DFT results

Crystal; Space group; Case; Functional; Result; observed
orthorhombic ZrGe2O6; C222, No. 21; -; DFT (PBEsol); "density ρ 3.170 g/cc; mean nearest-neighbor separation 1.763 angstrom; unit-cell parameter a 5.450 angstrom; b-axis lattice constant 10.24 angstrom; lattice constant c 6.242 angstrom; mean distance d_avg of the 4 nearest atoms from the Zr site 1.943 angstrom"; -
Al; Fm-3m; -; DFT-LDA; B0 84 GPa; bulk modulus 76 GPa (fcc, 298 K, from elastic constants)
orthorhombic VNbO4; Pmma, No. 51; -3% strain applied along the [010] axis; DFT (PBE); cell volume per atom 17.8 A^3/atom; -
Ge2C3; R3m; -2% biaxial strain in the (0001) plane; rVV10; "unit-cell parameter a 2.865 angstrom; lattice constant c 47.54 angstrom; density ρ 5.346 g/cc; mean nearest-neighbor separation 1.797 angstrom; minimum distance from Ge to its nearest neighbors 1.861 angstrom; longest center-to-vertex distance in the Ge coordination polyhedron 2.551 angstrom"; -